Simulation summary

## ordered Mg0.5Zn0.5Se (space group P-4m2), Mg-site Y, ordered phase of the alloy, optimal growth conditions for incorporation, chemical potentials of -3 eV (Y) and -1.29 eV (Mg) relative to their elemental references
r2SCAN+rVV10 with HSE06 band edges + a hydrogenic model with r2SCAN's band mass results
remark: not checked against measurements
formation energy E_f of the defect with charge 0 for a Fermi level at the top of the valence band: 2.23 eV

## layered hexagonal (held flat) ZnO with Se on 2.08% of the anion sites, stress-free, Zn48O47Se cell
HSE06 on r2SCAN+rVV10 geometries results
remark: not checked against measurements
valence-band maximum relative to that of the wurtzite phase, aligned at the anions: 0.09 eV
shift of the conduction band minimum from its wurtzite-phase value, referenced to the anions: 0.04 eV